Simulation summary

| Compound | Space group | Case | Functional | Remark | Substitutional energy [eV] |
|---|---|---|---|---|---|
| tetragonal Cu2CdGeSe4 | - | B replacing Ge, site fraction 1/8 | DFT-PBEsol | - | 0.77 |
| chalcopyrite AgGaS2 | I-42d | V substituting for Ag, 1 in 8 | DFT-PBEsol | - | 0.86 |
| Ti5CrN6 | C2/m | W substituting for Ti (site 3 of 3), 1 in 15 | DFT-HSE06 | not the ground state; doubtful: it includes the strain energy of another functional's geometry | 3.81 |
| MgScPt | P31m, no. 157 | Cd replacing Mg, site fraction 1/9 | r2SCAN+SOC | doubtful: it includes the strain energy of another functional's geometry | 0.31 |
| ScTaFe4 | F-43m | Hf substituting for Ta, 1 in 4 | MS-B86bl | doubtful: it includes the strain energy of another functional's geometry | -0.50 |
| Mg4Pt2InAl | P-6m2, no. 187 | Zn replacing In, site fraction 1/4 | PET-MAD-S 1.6 (machine-learned potential) | - | -0.05 |
| PbCd3Se2Te2 | Cm, no. 8 | Sb replacing Se (4-fold site), site fraction 1/8 | MACE-MPA-0 (machine-learned potential) | - | 1.09 |
| CuInSTe | Cc, no. 9 | Sb replacing Te, site fraction 1/8 | DFT-HSE06 | - | 1.45 |
| Pb4S3Se | Cmmm | Bi substituting for Pb (next to 5 S and 1 Se), 1 in 16 | MACE-MPA-0 (machine-learned potential) | - | 0.63 |
| MgZn5S3Te3 | P3m1 | Sb substituting for S (site 1 of 3), 1 in 9 | PET-MAD-S 1.6+D3(BJ) (machine-learned potential) | - | 2.35 |
| ZrSnTeS3 | - | Bi replacing S (site 1 of 3) in a sheet, site fraction 1/18 | PET-MAD-S 1.6 (machine-learned potential) | - | 2.67 |
| CaBiO2I | Cmcm, no. 63 | F replacing O, site fraction 1/12 | SevenNet-0 (machine-learned potential) | - | -0.76 |
| Sr2IrAuC | P4/mmm, no. 123 | Ca replacing Sr, site fraction 1/12 | MACE-MPA-0 (machine-learned potential) | - | -0.10 |
| Ga6P2AsSb3 | P3m1, no. 156 | Se replacing Sb (site 2 of 3), site fraction 1/9 | DFT (LDA) | doubtful: it includes the strain energy of another functional's geometry | -0.32 |
| L12 NbRu3 | Pm-3m | Sc substituting for Nb, 1 in 8 | DFT-r2SCAN | doubtful | 0.42 |
| ScAgSe2 | R3m | S substituting for Se (6-fold site), 1 in 14 | r2SCAN+D3(BJ)-ATM+SOC | doubtful: it includes the strain energy of another functional's geometry | -0.40 |
| ordered GaAs0.5Sb0.5 | P1, no. 1 | Sn replacing Ga (site 4 of 4), site fraction 1/16 | r2SCAN+D3(BJ)-ATM+SOC | doubtful: it includes the strain energy of another functional's geometry | 1.31 |
| sphalerite ZnTe | - | Be replacing Zn, site fraction 1/16 | DFT-r2SCAN | - | 0.30 |
| CrPd3Au2 | P2/m | Pt substituting for Pd (next to 6 Au, 2 Cr and 4 Pd), 1 in 12 | DFT-r2SCAN | - | 0.10 |
| Ru2Al3 | I4/mmm, no. 139 | Cd replacing Ru, site fraction 1/10 | DFT-PBEsol | - | 2.20 |
| In3GaPSb3 | R3m, no. 160 | Se replacing P, site fraction 1/4 | DFT-PBEsol | - | -0.35 |
| Hg3ZnS2Se2 | Pmm2, no. 25 | P replacing S (next to 4 Hg), site fraction 1/8 | MACE-MPA-0+D3(BJ) (machine-learned potential) | - | 1.10 |
| In3Ga3Al2Sb8 | Cm, no. 8 | Si replacing Ga (site 1 of 3), site fraction 1/9 | DFT-PBEsol | doubtful | 1.03 |
| beta-Al2TiO5 | Cmcm, no. 63 | Ru replacing Ti, site fraction 1/6 | DFT-r2SCAN | - | 7.68 |
| Mg2Pd5P2 | P4/mmm, no. 123 | Li replacing Pd (14-fold site), site fraction 1/20 | r2SCAN-L | doubtful: it includes the strain energy of another functional's geometry | 0.20 |
| TaMo3Se8 | Imm2, no. 44 | Bi replacing Mo (site 2 of 2), site fraction 1/6 | rVV10 | - | 4.21 |
| ZrAuZn2 | F-43m | Cd substituting for Zn (next to 4 Au and 4 Zn), 1 in 16 | MACE-MPA-0 (machine-learned potential) | - | 0.15 |
| Hf2Ti3Al2C3 | R3m, no. 160 | N replacing C (next to 6 Hf), site fraction 1/12 | DFT-PBEsol | - | -2.20 |
| Fe3Pt4Ni | Pmma | Mn substituting for Fe (site 2 of 3), 1 in 12 | DFT-r2SCAN | doubtful: the cells may differ in a second way, such as a distortion that only some of them made, so their differences needn't come from the stated change | -0.53 |
| Zr3O | P6_322, no. 182 | Ni replacing Zr, site fraction 1/18 | DFT-HSE06 | - | 1.45 |
| LaRhAsO | P4/nmm, no. 129 | Pb replacing As, site fraction 1/8 | DFT-HSE06 | - | 1.09 |
| SrCo3Ge2 | P6/mmm | Al substituting for Ge, 1 in 12 | DFT-r2SCAN | - | 0.38 |